DFT results

Compound & Space group & Method & Mean Bader charge on scandium atoms [e] & Mean Bader charge on platinum atoms [e] & Mean Bader charge on zinc atoms [e] \\
\hline
intermetallic Sc$_{2}$PtZn & No. 123 & r2SCAN & 1.57 & -2.12 & -1.02 \\